added nitrogen atom in amorphous TiN, in one cell, at the highest saddle of the easiest endless path, with nearby atoms N 1.72, Ti 1.92, Ti 2.04, Ti 2.14 Å away; DFT-r2SCAN (remark: a learned potential made the glass); ω$_{im}$ of N in the fixed host, lowest of three modes 344 cm-1; vibrational wavenumber of N in the frozen host (intermediate of three modes) 298 cm-1; N vibrational frequency (frozen host, highest of three modes) 579 cm-1